Ti3InO6 (space group R3) | GGA-PBE | electronic DOS in a window of about ±0.2 eV centered on the Fermi energy 0.510 states/eV per atom | degree of spin polarisation around E$_F$ 56.19 % | maximum atom-resolved spin moment 0.733 Bohr magnetons
monoclinic Ge3 Pt4 Si1 (space group #6), in the unit cell of Ni$_4$SiGe$_3$ | GGA-PBE | electronic DOS in a window of about ±0.2 eV centered on the Fermi energy 0.211 states/eV per atom
B2 NiSi | SCAN | electronic DOS in a window of about ±0.2 eV centered on the Fermi energy 0.238 states/eV per atom
trigonal Co1 Mn1 Pt2 (space group #156) | GGA-PBE (remark: not the ground state) | electronic DOS in a window of about ±0.2 eV centered on the Fermi energy 0.959 states/eV per atom | mean carrier speed at the Fermi energy 3.150 10⁵ m/s | degree of spin polarisation around E$_F$ 2.27 % | maximum atom-resolved spin moment 3.308 Bohr magnetons
cubic Fe2 Mn1 Si1 (space group #225) | GGA-PBEsol | electronic DOS in a window of about ±0.2 eV centered on the Fermi energy 1.003 states/eV per atom | mean carrier speed at the Fermi energy 1.307 10⁵ m/s | degree of spin polarisation around E$_F$ 98.06 % | C$_{11}$ 289.3 GPa | C$_{12}$ 253.0 GPa | C$_{44}$ 185.3 GPa
Ni6GaSi (space group P4/mmm) | DFT-LDA | electronic DOS in a window of about ±0.2 eV centered on the Fermi energy 0.928 states/eV per atom
rhombohedral Li4 Mg2 Pb1 Sn1 (space group #166), under uniaxial strain of +3% in the [0001] direction | GGA-PBEsol | electronic DOS in a window of about ±0.2 eV centered on the Fermi energy 0.240 states/eV per atom
rhombohedral Pt1 Ru1 (space group #166), +1% (0001) biaxial strain, out-of-plane dimension fixed | TPSS | electronic DOS in a window of about ±0.2 eV centered on the Fermi energy 1.432 states/eV per atom | mean carrier speed at the Fermi energy 4.323 10⁵ m/s | energy difference ΔE with respect to the unstrained lattice 6.237 meV/atom | mean in-plane stress (negative in compression) 6.860 GPa
tetragonal B1 In1 P2 (space group #115), (001)-plane biaxial strain: +4.5% | optB86b-vdW | electronic DOS in a window of about ±0.2 eV centered on the Fermi energy 0.067 states/eV per atom
orthorhombic C1 Si2 Sn1 (space group #25), under 5 GPa pressure | optB88-vdW | electronic DOS in a window of about ±0.2 eV centered on the Fermi energy 0.251 states/eV per atom | mean carrier speed at the Fermi energy 8.321 10⁵ m/s
Co6Zn2BN (space group P4/mmm) | AM05 | electronic DOS in a window of about ±0.2 eV centered on the Fermi energy 1.048 states/eV per atom | degree of spin polarisation around E$_F$ -43.99 % | maximum atom-resolved spin moment 0.510 Bohr magnetons
monoclinic Co1 Cu1 Fe2 (space group #10), (001)-plane biaxial strain: +3.6% | LAK | electronic DOS in a window of about ±0.2 eV centered on the Fermi energy 0.634 states/eV per atom | mean carrier speed at the Fermi energy 3.780 10⁵ m/s | degree of spin polarisation around E$_F$ -60.95 % | maximum atom-resolved spin moment 3.042 Bohr magnetons
rhombohedral Cr1 O3 V1 (space group #161) | DFT-LDA | electronic DOS in a window of about ±0.2 eV centered on the Fermi energy 0.508 states/eV per atom | degree of spin polarisation around E$_F$ -99.99 % | maximum atom-resolved spin moment 2.250 Bohr magnetons
hexagonal As2 F1 Mg2 Mo1 (space group #187) | r²SCAN | electronic DOS in a window of about ±0.2 eV centered on the Fermi energy 0.283 states/eV per atom
orthorhombic Hf2 Si4 Ta1 Ti1 (space group #47), under 12 GPa pressure | r²SCAN | electronic DOS in a window of about ±0.2 eV centered on the Fermi energy 0.443 states/eV per atom
KLaNbRuO6 (space group F-43m), +1.5% uniaxial strain along [111] | r²SCAN (remark: doubtful) | electronic DOS in a window of about ±0.2 eV centered on the Fermi energy 0.271 states/eV per atom | degree of spin polarisation around E$_F$ -99.50 % | maximum atom-resolved spin moment 0.806 Bohr magnetons